Calculated properties

Within GW (G₀W₀@r²SCAN), La2STeH2 in P-3m1 is found to have a computed band-gap energy of 3.1 eV.

Within r²SCAN+D3(BJ), SiH4 in I-43m is found to have a computed band-gap energy of 7.3 eV.

indium gallium selenide (InGaSe2) in P4/mmm was studied in revTPSS, where its computed band-gap energy equals 0.0 eV.

Rb2ZnGeSe4 in P4/nbm was studied in WC, where its computed band-gap energy equals 1.4 eV.